Compound	Space group	measured	Method	Remark	Heat of formation [eV per atom]
Nb$_2$Li$_2$O$_3$Se$_3$	R3, rhombohedral	-	SevenNet-l3i5 (machine-learned potential)	-	-1.5
BaMgCd4Sb4	P2/m	-	PET-OMat-S (machine-learned potential)	-	-0.3
In$_2$Ag$_2$SeS$_3$	C2, monoclinic	-	r²SCAN	-	-0.6
HfZrO$_4$	Cmmm, orthorhombic	-	MACE-MPA-0 (machine-learned potential)	-	-3.6
LaNi2Zn	P63/mmc	-	GGA-PBE	doubtful: it includes the strain energy of another functional's geometry	-0.3
SnPbP$_2$	R3m, rhombohedral	-	PBE+D3(BJ)	-	0.1
Zr$_2$PbBaO$_6$	Pmm2, orthorhombic	-	MACE-MPA-0+D3(BJ) (machine-learned potential)	-	-3.0
Cd$_2$HgSTe$_2$	P3m1, trigonal	-	GGA-PBE	-	-0.4
RbCd2AsS	I-4m2	-	PET-OMAD-S (machine-learned potential)	-	-0.4
Sc2InGaS6	R3	-	DFT-LDA	doubtful: it includes the strain energy of another functional's geometry	-1.3
Hg3Ag3P2	Pmmm	-	GGA-PBEsol	-	0.4
chalcopyrite GaCuTe$_2$	-	formation enthalpy = -0.4358 eV/atom	PET-MAD-S 1.6 (machine-learned potential)	-	-0.4
NbSSe	R3m, rhombohedral	-	optB88-vdW	-	-1.1
Mo$_3$WNb$_3$	R3m, rhombohedral	-	r²SCAN	-	0.3
ZrHfCaSrO$_6$	F-43m, cubic	-	GGA-PBEsol	-	-3.4
rock-salt SnSb	Fm-3m	-	GGA-PBE	-	0.0